First-principles data

compound  space group  system  theory  remark  result
Rh(acac)(cod) adsorbed on Rh(211)  -  acac: acetylacetonate, cod: 1,5-cyclooctadiene  detailed balance with unit sticking on rev-vdW-DF2  this method missed its lab check on binding energies  log10 k_des (s⁻¹) at 200 °C -12.0; log10 k_des (s⁻¹) at 300 °C -6.4; log10 k_des (s⁻¹) at 400 °C -2.6
HfAu  P4/nmm  r2SCAN structure  PBEsol + Boltzmann transport with a constant mean free path  not checked against measurements  relative resistivity change in a transverse magnetic field (orbital effect, averaged over three axes, B times mean free path of 100 T nm) 0.60 %; relative resistivity change in a transverse magnetic field (orbital effect, averaged over three axes, B times mean free path of 1000 T nm) 20 %; orbital contribution to the longitudinal magnetoresistance at Bλ = 100 T nm, averaged over x, y and z 0.37 %; orbital contribution to the longitudinal magnetoresistance at Bλ = 1000 T nm, averaged over x, y and z 9.9 %
Si located at the Σ5 (001) twist grain boundary of bcc Mo  -  one solute atom per 0.99 nm²  r²SCAN  this method missed its lab check  minimum segregation energy over all sites, relative to a substitutional site in bulk Mo (negative if bound) -0.97 eV
a-InGaZnO4 cooled at a rate of 270 × 10¹² K/s  -  Ga atom (neighbours O at 1.85, 1.89, 1.95 and 2.03 Å; H at 1.74 Å; nearest metal Ga at 2.88 Å; 1.74 Å from the defect) at an O vacancy holding two H (charge 0; as two H on metals; the missing O was bonded to 2 In and 2 Ga; nearest metals Ga at 1.8 Å, In at 2.1 Å, Ga at 2.4 Å, In at 2.5 Å and In at 3.6 Å)  HSE06 on r²SCAN geometries  such values missed their lab check; a learned potential made the glass  ⁷¹Ga QCC (C_Q) -5.9 MHz; electric field gradient asymmetry parameter 0.78
alpha-quartz silicon(IV) oxide  No. 154  Pt interstitial defect (Pt_i), charge -1, spin 1/2, about C1 symmetry, nucleus: O with 2 Si at 1.61 to 1.64 Å, 3.12 Å from the atom with the most spin  DD-PBE0 on HSE06 geometries  this charge is never the stable one  isotropic ¹⁷O hyperfine constant A_iso -37.9 MHz; ¹⁷O dipolar hyperfine coupling T (A∥ = a_iso + 2T) -2.75 MHz; e²qQ/h for ¹⁷O -5.61 MHz; local spin population from Voronoi analysis 0.040 electrons
amorphous InZnO_x (In/Zn = 1/3)  -  18 In atoms, defect-free, quenched sample 4  r²SCAN  such values missed their lab check, which had only other elements; a learned potential made the glass  avg. ¹¹⁵In QCC magnitude (C_Q, all sites) 179 MHz; magnitude of the ¹¹⁵In quadrupole coupling constant C_Q averaged over the 9 atoms with 5 O nearest neighbors 211 MHz; magnitude of the ¹¹⁵In quadrupole coupling constant C_Q averaged over the 9 atoms with 6 O nearest neighbors 147 MHz
bare (111) face of copper  -  reaction Zr(NMe2)4 → Zr(NMe2)3* + NMe2* (Zr(NMe2)4 = tetrakis(dimethylamido)zirconium) at a full inhibitor layer of acetylacetone (enol) (bound by Hacac → C5H7O2* + ½ H2; 2.7 per nm²), 1.48 nm² cell  rev-vdW-DF2//r²SCAN+rVV10  not checked against measurements; a product has no bond to the surface, and might desorb; includes a rearrangement of the surface; the inhibitors move aside, over an unknown barrier  reaction energy from the separated reactants to the adsorbed products -1.47 eV
lanthanum–gallium co-doped tetragonal ZrO2 (P42/nmc), on 3.12% and 3.12% of cation sites respectively, with 1.56% of O sites vacant as compensation  -  stress-free, one quasi-random Zr30LaGaO63 cell  r²SCAN  the same calculation in r2SCAN+rVV10 missed its lab check  E − E_Pca2_1 -9.1 meV per formula unit
antipolar orthorhombic (Pbca) ZrO2 with Si on 12.5% of the cation sites, with the dopants filling adjacent cation planes in turn, normal to the polar phase's a axis  -  stress-free, Zr28Si4O64 cell  r²SCAN  not checked against measurements  short lattice constant of the pseudocubic cell 5.031 Å; intermediate pseudocubic lattice parameter 5.104 Å; largest of the three pseudocubic cell lengths 5.162 Å
reaction of H2O2 with YF2(H2O)–OY(OH)2(H2O) (model compound for Y2O3) in water that cleaves the Y–O linkage but not the reagent's O–O bond  -  3 further explicit waters, etchant at 1 mol/L, a path on which the metal first binds the new group  ωB97M-V/SMD//B3LYP-D4  this method missed its lab check; the metal has fewer neighbors than in many solids, so may react far more easily than its film; the metal may hold too few waters; ωB97M-V's barriers on metals are below measured ones; forms with a further bridge, which can be much lower, were left out  gas-phase electronic component of the free-energy barrier at 25 °C 42.9 kJ/mol; continuum solvation contribution to the Gibbs energy of activation at 25 °C 2.3 kJ/mol; ZPE contribution to ΔG‡ at 25 °C -4.9 kJ/mol; thermal correction to ΔH‡ at 25 °C (ZPE not included) -4.1 kJ/mol; ΔG‡ − ΔH‡ at 25 °C (entropic term, −TΔS‡) 7.0 kJ/mol
Zr(NEtMe)4 adsorbed on bare Ru(0001)  -  coverage 0.63 per nm², intact  rev-vdW-DF2  -  length of the shortest adsorbate-to-surface Zr-Ru bond 2.85 Å
hydroxylated α-Al2O3(0001) slab carrying 15.3 bridging OH groups per square nanometer of surface  -  surface O atom (bonded to H and 2 Al, and to Ti of the adsorbate; donating 2 H bonds to O; 0.1 Å above the adsorbate-free surface's top heavy atom) beside intact adsorbed Ti(OiPr)4, coverage 0.73 per nm²  r²SCAN on r²SCAN+rVV10 geometries  -  ground-state Bader charge of O -1.49 e; Bader atomic charge q(O) in the core-hole final state, hole charge counted -0.94 e
Os2Al3  I4/mmm  r2SCAN structure  PBEsol + Boltzmann transport with a constant mean free path  the same calculation in r2SCAN missed its lab check; so anisotropic that a polycrystal's value can lie far from the mean  normal Hall coefficient at 295 K (low field along a, negative for n-type conduction) 2.19 ×10⁻¹⁰ m³/C; ordinary weak-field Hall coefficient at 295 K with the field along the c axis (negative for electron-like carriers) 4.97 ×10⁻¹⁰ m³/C; directional mean of the ordinary Hall coefficient for ωcτ ≪ 1 at 295 K (RH < 0 for electrons) 3.12 ×10⁻¹⁰ m³/C
amorphous multicomponent oxide with In, Ga and Zn cations in a mole ratio of 5:1:3  -  Ga atom (neighbours O at 1.80, 1.86 and 1.87 Å; H at 1.70 Å; nearest metal In at 2.95 Å; 1.7 Å from the defect) at an O vacancy holding one H (charge +1; as H on metal; the missing O was bonded to 2 In, 1 Ga and 1 Zn; nearest metals Ga at 2.0 Å, In at 2.3 Å, In at 2.5 Å, Zn at 2.5 Å and In at 3.4 Å)  r²SCAN  such values missed their lab check; a learned potential made the glass  ⁷¹Ga QCC (C_Q) -18.5 MHz; electric field gradient asymmetry parameter 0.66
PH3 on Si(100)-(2×1) with each dimer atom capped by a single H  -  coverage 0.85 per nm², intact  RPA@PBEsol//r²SCAN+rVV10  not checked against measurements  adsorption energy (negative if bound) -0.16 eV
formation of the CO⁺/Ru(CO)2(PH3)⁻ ion pair in electron collisions with free Ru(CO)3(PH3) molecules  -  -  r²SCAN-D4//ωB97X-D3(BJ)  not checked against measurements  thermodynamic threshold (T = 0 K) 14.40 eV
amorphous HfO2 with 6.7×10¹⁴ OH/cm²  -  reaction O-H* + HfCp2Cl2 → O-Hf(C5H5)Cl2* + CpH (HfCp2Cl2 = dichlorobis(cyclopentadienyl)hafnium), 1.19 nm² cell, gas at 10 Pa  transition-state theory on ωB97M-V//r²SCAN+rVV10  r2SCAN+rVV10 missed its lab check on sticking probabilities; one patch of a glass that a learned potential made; with estimated vibrations  common logarithm of the forward reaction rate coefficient (per second, from the adsorbed state) at 250 °C 3.3
Si2N2O  Cmc21  Ti on Si's site, charge -1, spin 1/2, about C1 symmetry, nucleus: Si with 1 O at 1.63 Å and 3 N at 1.67 to 1.74 Å, 3.02 Å from the atom with the most spin  r²SCAN on HSE06 geometries  -  local spin population from Voronoi analysis 0.004 electrons
first intermediate in the aqueous cleavage of the Hf-O bond of HfF3-OSi(OH)3 (a cluster model of a silicate of Hf) by F⁻  -  3 further explicit waters, etchant at 1 mol/L, a path on which the metal first binds the new group; at this point: with the bond whole and a new group other than water on the metal  ωB97M-V/SMD//B3LYP-D4  -  Hf(central)–O(leaving) Wiberg index 0.70; IAO partial charge of the central Hf 1.84 e; IAO partial charge of the leaving oxygen atom -0.99 e
amorphous InGaO_x (In/Ga = 1/1)  -  In atom (with a share of the trapped electrons; neighbours O at 2.09, 2.13, 2.19 and 2.26 Å; nearest metal Ga at 3.01 Å; 1.82 Å from the defect) at an O vacancy (charge 0; the missing O was bonded to 3 In and 1 Ga; nearest metals Ga at 1.8 Å, In at 1.8 Å, In at 2.2 Å, In at 2.5 Å and Ga at 3.3 Å)  LAK ΔSCF on r²SCAN geometries  not checked against measurements; a learned potential made the glass  indium 3d core-level binding energy minus its mean value in the film without defects -0.32 eV
CuI(110) surface  -  reaction Cu* + TMEDA(g) → Cu(TMEDA)* (TMEDA = tetramethylethylenediamine) at a top Cu atom (originally bonded to 3 I), 1.52 nm² cell  r²SCAN+rVV10  not checked against measurements; includes a rearrangement of the surface  energy of reaction for ligand uptake -1.35 eV
amorphous HfO2 on an amorphous In2O3 substrate  -  O atom (bonded to 1 H at 0.99 Å and 2 Hf at 2.06 to 2.12 Å; bonded to the added H; 1.7 Å into the amorphous HfO2 from the interface) at an O vacancy with added 2 H (charge +4; 0.3 Å into the amorphous In2O3 from the interface) in a stack  PBEsol ΔSCF on HSE06 geometries  atoms' shifts narrowly missed their lab check; one small model of the interface; includes a wider rearrangement of the stack; atoms move off their sites; the passivant doesn't stay bonded at the defect  O 1s chemical shift relative to the same atom in the absence of the defect 2.14 eV; initial-state O 1s binding energy shift relative to the same atom in the defect-free structure 1.40 eV; final-state relaxation contribution to the O 1s BE shift vs. the same atom with no defect 0.74 eV
non-defective Si–O linkage near the a-SiO2/a-InGaZnO4 heterointerface (model 2)  -  0.8 Å into the amorphous SiO2 from interface 2, total charge 0, reaction: Si-O + H2 → Si-H + H-O  HISS  one path at one site in one model; an end point may not be fully relaxed; more than one step, with one saddle converged; not checked against measurements  ETS − E(site⁰) − E(H2, gas) 2.10 eV
surface step TiCl(ads) → Ti(ads) + Cl(ads) on C54-phase TiSi2(111) with Si termination  -  -  harmonic transition-state theory on r²SCAN+rVV10//rev-vdW-DF2  the same calculation in rev-vdW-DF2 missed its lab check on barriers  decadic logarithm of the forward rate coefficient in s⁻¹ at 200 °C -1.2; decadic logarithm of the forward rate coefficient in s⁻¹ at 300 °C 1.2; decadic logarithm of the forward rate coefficient in s⁻¹ at 400 °C 2.8; log10 of the site-normalized backward rate constant in s⁻¹ at unit coverages, 300 °C 11.2